Simulation summary

crystal, theory, remark, "step attachment energy at the ascending step edge, relative to the terrace (negative if bound to the step) [eV]"
single Fe adatom at a densely packed step edge of Rh(100), PBEsol, -, -0.372
adsorbed Rh monomer at a type-B step (triangular microfacet) on Hf(0001), RPBE, -, -0.391
a single Al adatom at a B step (with a triangular microfacet) of Ru(0001), r2SCAN+rVV10, the slab's magnetism may be an artefact, -0.755
adsorbed Mn monomer at a type-B step (triangular microfacet) on Pt(111), r2SCAN+rVV10, the slab's magnetism may be an artefact, -0.740